Calculated properties

GaAl5SbAs5 [Pmm2] by PBEsol => hole mass (harmonic mean over directions) 0.220 m_e
C5FeO5 [C2/c], at p = 1.5 GPa by r2SCAN+D3(BJ) (remark: doubtful) => hole mass (harmonic mean over directions) 5.569 m_e
Sc2Se3 (scandium sesquiselenide) [Fddd], +1.5% strain applied along the [001] axis by r2SCAN => hole mass (harmonic mean over directions) 0.377 m_e, energy relative to the unstrained cell 1.483 meV/atom, uniaxial stress, positive in tension 1.369 GPa
C2ClNO [P-1], at p = 1.5 GPa by rev-vdW-DF2 (remark: doubtful) => hole mass (harmonic mean over directions) 3.698 m_e
C22F14 [C2/m] by r2SCAN+D3(BJ) (remark: doubtful) => hole mass (harmonic mean over directions) 1.153 m_e
MgCdZn4O6 [P3] by r2SCAN => hole mass (harmonic mean over directions) 0.656 m_e
AlB4N5 [I-4] by LDA => hole mass (harmonic mean over directions) 0.606 m_e
PbSnO3 (lead metastannate) [Pm-3m], lattice fixed to that of PbTiO3 by r2SCAN => hole mass (harmonic mean over directions) 0.664 m_e